DFT results

According to HSE, BaRu$_2$O$_6$ [P$\bar{3}$1m] has a maximum magnetic moment on an individual atom of 1.54 Bohr magnetons, a magnetization of 0.00 T and a ferromagnetic stabilization energy relative to the lowest competing magnetic order of -168 meV per magnetic atom.